[HSE06 on r²SCAN geometries] amorphous In2O3, O atom (bonded to 3 In; 2.70 Å from the defect) at interstitial H (charge -1; as H on metal; nearest metals In at 1.8 Å, In at 2.0 Å, In at 2.2 Å, In at 3.0 Å and In at 3.4 Å) (remark: such values missed their lab check; a learned potential made the glass; usually not the lowest form at this charge; includes a lasting rearrangement of the glass): ¹⁷O NMR quadrupolar coupling parameter C_Q = 4.78 MHz
[LAK on r²SCAN geometries] InGaZnO4 in the amorphous phase, O atom (bonded to 1 In, 1 Ga and 1 Zn; 3.10 Å from the defect) at an O vacancy (charge +2; the missing O was bonded to 2 In and 1 Zn; nearest metals In at 1.9 Å, In at 2.3 Å, Zn at 2.4 Å, Ga at 3.4 Å and Ga at 3.5 Å) (remark: such values missed their lab check; a learned potential made the glass; includes a lasting rearrangement of the glass): ¹⁷O NMR quadrupolar coupling parameter C_Q = 4.99 MHz
[HSE06 on r²SCAN geometries] a-InGaO (In:Ga = 2:1), O atom (neighbours In at 2.08 Å (which has 5 O), In at 2.10 Å (6 O), In at 2.24 Å (6 O); 2.49 Å from the defect) at an O vacancy (charge 0; the missing O was bonded to 4 In; nearest metals In at 1.9 Å, In at 2.1 Å, In at 2.2 Å, In at 2.6 Å and In at 3.6 Å) (remark: such values missed their lab check; a learned potential made the glass; it may ionize in a larger cell): ¹⁷O NMR quadrupolar coupling parameter C_Q = 5.64 MHz, electric field gradient asymmetry parameter = 0.33
[HSE06 on r²SCAN geometries] amorphous indium gallium zinc oxide with an atomic ratio of In:Ga:Zn = 1:3:6, O atom (bonded to 1 Ga and 3 Zn; 2.95 Å from the defect) at interstitial H (charge -1; as a hydroxyl; nearest metals Zn at 2.4 Å, Zn at 2.4 Å, Zn at 2.6 Å, Ga at 2.7 Å and Ga at 2.8 Å) (remark: such values missed their lab check; a learned potential made the glass; metals trap two of the electrons, and in HSE06 such forms are almost never as stable as charge +1; includes a lasting rearrangement of the glass): ¹⁷O NMR quadrupolar coupling parameter C_Q = 2.72 MHz